First-principles data

Y2CuO4 (Cmce) by r2SCAN+U => magnetic moment per atom 0.00 μB/atom
tetragonal ordered TiFe2Sn0.5Si0.5 (P4/mmm) by DFT (r2SCAN) => heat of formation -0.26 eV atom⁻¹
monoclinic Cd5Be2O7 (Cc) by G0W0 with spin-orbit coupling => theoretical Eg 2.33 eV
orthorhombic Ho3Pt (Pnma) by DFT (r2SCAN) => average volume per atom 26.8 Å^3/atom
monoclinic (CO2)2(SO3) (P21), (10-3) face by r2SCAN+rVV10 => surface energy per unit area 0.11 J m-2
Sr6ZrO8 (Fm-3m), (111) surface by DFT (r2SCAN) (remark: on (111), C next to Sr, H to O and Sr) => kinetic barrier to dissociation of surface-bound CH4 with the r2SCAN meta-GGA 0.42 eV, r2SCAN transition-state energy for CH4 dissociation 0.13 eV
rhombohedral Zr3Ir4 (R-3), (10-10) face by DFT (r2SCAN) => WF 4.02 eV
Ta3O6N (Cm) by hybrid DFT (HSE06) => heat of formation -2.67 eV atom⁻¹